Compound, Case, Functional, Ag-Br distance at the transition state (a bond that the reaction forms) [Å], "Ag-Br distance at the transition state (a bond that the reaction breaks, shortest of 3) [Å]", "Ag-Br distance at the transition state (a bond that the reaction breaks, longest of 3) [Å]", Lower bound on the transition state's imaginary frequency [cm-1]
(111) surface of silver carrying 0.9 Br per nm² on the terrace, "etch step *AgBr + *Br → AgBr2(g) (the Ag is an adatom, and takes Br from the terrace), 1.15 nm² cell", r2SCAN+rVV10, 3.45, 2.75, 2.82, 31